{"formula": "Zn5SeTe4", "sg": "C2/m", "xc": "DFT-PBE", "mean bond length between the Zn site and its 6 nearest neighbours [Å]": 2.857}
{"formula": "monoclinic ZnSb4", "sg": "P21/c", "xc": "DFT-PBE", "mean bond length between the Zn site and its 6 nearest neighbours [Å]": 2.986}
{"formula": "monoclinic Zn2As2O7", "sg": "C2/m", "xc": "DFT-PBEsol", "mean bond length between the Zn site and its 6 nearest neighbours [Å]": 2.114}
{"formula": "monoclinic ordered Mg0.5Zn0.5Cl2", "sg": "P2/m", "xc": "PBE+D3(BJ)", "mean bond length between the Zn site and its 6 nearest neighbours [Å]": 2.476}
{"formula": "monoclinic ordered Mg0.5Zn0.5S5", "sg": "C2/m", "xc": "PBE+D3(BJ)", "mean bond length between the Zn site and its 6 nearest neighbours [Å]": 2.567}
{"formula": "monoclinic ZnMnSeTe", "sg": "Pm", "xc": "DFT-PBEsol", "mean bond length between the Zn site and its 6 nearest neighbours [Å]": 2.754}
{"formula": "monoclinic Zn2SiMoO7", "sg": "Cm", "xc": "DFT-PBEsol", "mean bond length between the Zn site and its 6 nearest neighbours [Å]": 2.155}
{"formula": "monoclinic ordered Pb3ZnS1.5Se2.5", "sg": "Pm", "xc": "DFT (r2SCAN)", "mean bond length between the Zn site and its 6 nearest neighbours [Å]": 2.957}